Computed values

tetragonal NaLaHf₂O₆ (#123), under 6 GPa / PBE0@PBE / calculated band gap 6.1 eV